DFT results

We ran HSE12s on a neutral Pt antisite on the Bi site (Pt_Bi) in Pt5SiBi (P4/mmm) (calculated in a cell of 28 atoms) (remark: doubtful: the average over energy may be far from the value at the Fermi level itself, and can even change the other way) and found that its electronic density of states near the Fermi level (within about 0.4 eV) is 0.345 states/eV per atom.
When NbV2TiO8 (Cmm2) is calculated with r2SCAN, the electronic density of states near the Fermi level (within about 0.4 eV) is 0.273 states/eV per atom, the spin polarization around the Fermi energy is 99.77 % and the max. atomic spin moment m_s is 1.242 Bohr magnetons.
When a neutral Sn monovacancy (V_Sn) (next to 1 Ge and 3 Sn) in Sn5SiGe6 (P1) (calculated in a cell of 24 atoms) is calculated with r2SCAN, the electronic density of states near the Fermi level (within about 0.4 eV) is 0.245 states/eV per atom.
We ran v2-sregTM on Sn2Rh3Ca (P6mm) and found that its electronic density of states near the Fermi level (within about 0.4 eV) is 0.493 states/eV per atom.
When a neutral Al vacancy in V6Al2C (Immm) (36-atom cell) is calculated with PBEsol, the electronic density of states near the Fermi level (within about 0.4 eV) is 0.825 states/eV per atom.
We ran BEEF-vdW on A15 PdV3 (Pm-3n) and found that its electronic density of states near the Fermi level (within about 0.4 eV) is 1.386 states/eV per atom.
We ran rSCAN on B substituting for Te in NiAs-type ScTe (P63/mmc) (25% B) and found that its electronic density of states near the Fermi level (within about 0.4 eV) is 0.755 states/eV per atom.
We ran HSE06 on PtRh4Mg5 (P4/mmm) and found that its electronic density of states near the Fermi level (within about 0.4 eV) is 0.322 states/eV per atom.
When fluorite-type PtAl2 (Fm-3m) is calculated with SG4, the electronic density of states near the Fermi level (within about 0.4 eV) is 0.387 states/eV per atom.
When Pd substituting for Au in Ba2AuCu (Pmc21) (1 in 8) is calculated with r²SCAN+D3(BJ)-ATM+SOC, the electronic density of states near the Fermi level (within about 0.4 eV) is 0.646 states/eV per atom.
We ran LDA on Sn3TiS4Te4 (C2/m) and found that its electronic density of states near the Fermi level (within about 0.4 eV) is 0.401 states/eV per atom.
We ran PBEsol on In2Au (Fm-3m) (remark: doubtful) and found that its electronic density of states near the Fermi level (within about 0.4 eV) is 0.310 states/eV per atom.
When an Au substitutional on Zn (Au_Zn) (site 3 of 3) in Zn3PdSr4 (Pmm2) (1 out of 12) is calculated with r2SCAN, the electronic density of states near the Fermi level (within about 0.4 eV) is 0.653 states/eV per atom.
When a Ba substitutional on La (Ba_La) in Ga3Ir4ScLa2 (C222) (1 out of 6) is calculated with MS0, the electronic density of states near the Fermi level (within about 0.4 eV) is 0.508 states/eV per atom.
When Co substituting for Ni in CrPt2Ni (I-4m2) (1 in 8) is calculated with r2SCAN, the electronic density of states near the Fermi level (within about 0.4 eV) is 0.994 states/eV per atom, the spin polarization around the Fermi energy is -11.88 %, the total magnetic moment per cell is 4.954 Bohr magnetons and the max. atomic spin moment m_s is 3.032 Bohr magnetons.
When a neutral Sn antisite on the Nb site (Sn_Nb) in Heusler SnNi2Nb (calculated in a cell of 32 atoms) is calculated with AM05 (remark: doubtful), the electronic density of states near the Fermi level (within about 0.4 eV) is 0.665 states/eV per atom.